Calculated properties

Calculations on the Sn2Se3 (010) surface (space group Pnma) (4.0 Å slab) with HSE yield an electron affinity of 3.44 eV. Calculations on the Li2TaO3 (010) surface (space group C2/m) (13.2 Å slab) with TASK yield an electron affinity of 2.07 eV. With r²SCAN, we obtain for the Cd3S2Te (11-20) surface (space group P3m1) (8.5 Å slab) an electron affinity of 4.04 eV. Calculations on the KMnVF6 (11-20) surface (space group P312) (10.9 Å slab) with r²SCAN yield an electron affinity of 4.23 eV. Calculations on the CaBi2O4 (010) surface (space group Fdd2) (8.9 Å slab) with GGA-PBEsol yield an electron affinity of 2.65 eV. Calculations on the MgZrN2 (101) surface (space group I41/amd) (8.0 Å slab) with GGA-PBEsol yield an electron affinity of 2.76 eV. With HSE, we obtain for a (001)-oriented slab of MgRuO4 (film thickness ~10 Å, plane indexed on the ordered lattice, Se replacing the outermost O atoms) (remark: doubtful) an electron affinity of 5.38 eV. With HSE06+D3, we obtain for a sheet of W2S3Se (space group Pc) (2 layers) (remark: doubtful) an electron affinity of 3.35 eV. In the lab, ZnTe (F-43m) shows an electron affinity of 3.5 eV (approximate value). Calculations on the ZnTe (010) surface (space group Pmmn) (13.2 Å slab) with GGA-PBEsol yield an electron affinity of 3.50 eV. With r2SCAN+rVV10+SOC, we obtain for a sheet of Li2TeI6 (space group R-3) (2 layers) an electron affinity of 4.62 eV. With BEEF-vdW, we obtain for a free-standing 2D crystal of InSbTe3 (space group Pnma) (3-layer) an electron affinity of 4.62 eV. With r²SCAN, we obtain for a (100)-oriented slab of CuGa2AsTe2 (slab thickness of about 10 Å, surface indexed in the ordered cell) an electron affinity of 4.02 eV.